DFT results

Crystal  Case  Functional  Remark  Equilibrium charge state over the entire bandgap of amorphous InGaZn4O7 [e]
V_O near the a-Al2O3/a-InGaZn4O7 interface  within a-Al2O3, 2.1 Å beyond interface 2, first shell of 3 Al  DFT-r2SCAN  one site in one model; shallow levels aren't counted; a nearby site is lower; a lower state of another sort isn't counted; a lower structure may be missing  2
oxygen-vacancy–fluorine complex near the interface of an amorphous HfO2 film on amorphous InGaZn4O7  1.8 Å from interface 1 on the amorphous HfO2 side  DFT-HSE06  one site in one model; shallow levels aren't counted  1